{"compound": "Sn8PbGe", "space_group": "P4/m", "method": "HSE", "ΔHf [eV atom⁻¹]": 0.19}
{"compound": "Ba2HfZrAu4Ga4", "space_group": "Imm2", "method": "optB88-vdW", "remark": "doubtful: it includes the strain energy of another functional's geometry", "ΔHf [eV atom⁻¹]": -0.63}
{"compound": "VPd2Ni", "space_group": "P4/mmm", "method": "SevenNet-l3i5 (machine-learned potential)", "ΔHf [eV atom⁻¹]": -0.06}
{"compound": "Ga2Al2As3Bi", "space_group": "R3m, #160", "method": "SCAN", "remark": "doubtful: it includes the strain energy of another functional's geometry", "ΔHf [eV atom⁻¹]": -0.32}
{"compound": "Ba3PCl3", "space_group": "Pm-3m", "method": "PET-OMAD-S (machine-learned potential)", "ΔHf [eV atom⁻¹]": -2.03}
{"compound": "PbSnSSe", "space_group": "R3m", "method": "r²SCAN", "ΔHf [eV atom⁻¹]": -0.53}
{"compound": "Au2HgGeS2Te2", "space_group": "Fmm2, #42", "method": "MACE-MPA-0 (machine-learned potential)", "ΔHf [eV atom⁻¹]": -0.08}
{"compound": "LaPtAs", "space_group": "P-6m2, #187", "method": "r²SCAN", "ΔHf [eV atom⁻¹]": -1.47}
{"compound": "Hf2S2SeTe", "space_group": "P3m1, #156", "method": "rev-vdW-DF2", "ΔHf [eV atom⁻¹]": -1.45}
{"compound": "VPd2Au", "space_group": "P4/mmm", "method": "rev-vdW-DF2", "ΔHf [eV atom⁻¹]": -0.21}
{"compound": "Na3BrF2", "space_group": "P-3m1, #164", "method": "PET-MAD-S 1.6 (machine-learned potential)", "ΔHf [eV atom⁻¹]": -2.50}
{"compound": "LaMn2AlGaC", "space_group": "P4mm", "method": "HSE", "remark": "doubtful", "ΔHf [eV atom⁻¹]": -0.19}
{"compound": "NbRuIrMo", "space_group": "Pmmm, #47", "method": "LDA", "ΔHf [eV atom⁻¹]": -0.24}
{"compound": "Ga2AlBAs4", "space_group": "P-42m", "method": "HSE", "ΔHf [eV atom⁻¹]": -0.29}
{"compound": "Zr2PtPdGa2", "space_group": "P-6m2, #187", "method": "r²SCAN", "ΔHf [eV atom⁻¹]": -0.88}
{"compound": "Ba2AgCuP2", "space_group": "P-6m2, #187", "method": "PET-OMat-S (machine-learned potential)", "ΔHf [eV atom⁻¹]": -0.72}
{"compound": "Mg4LaSi3", "space_group": "P4/mmm, #123", "method": "LDA", "ΔHf [eV atom⁻¹]": -0.35}
{"compound": "In3PAsSb", "space_group": "C222, #21", "method": "PET-OMat-S (machine-learned potential)", "ΔHf [eV atom⁻¹]": -0.16}
{"compound": "ordered Hf0.25Zr0.75P", "space_group": "Pm-3m, #221", "method": "r²SCAN+rVV10+SOC", "ΔHf [eV atom⁻¹]": -1.50}
{"compound": "HfZrSe2Te2", "space_group": "P-6m2, #187", "method": "rVV10", "ΔHf [eV atom⁻¹]": -0.88}
{"compound": "Ba2ZrMnO6", "space_group": "Fm-3m, #225", "method": "SCAN", "remark": "not the ground state; doubtful: it includes the strain energy of another functional's geometry", "ΔHf [eV atom⁻¹]": -3.18}
{"compound": "Y2CuTe", "space_group": "R3m", "method": "HSE", "ΔHf [eV atom⁻¹]": -0.81}
{"compound": "TiVMo2O6", "space_group": "R3", "method": "r²SCAN", "remark": "doubtful", "ΔHf [eV atom⁻¹]": -2.33}
{"compound": "Mo3Ru2Cu", "space_group": "P4/mmm, #123", "method": "r²SCAN", "ΔHf [eV atom⁻¹]": 0.16}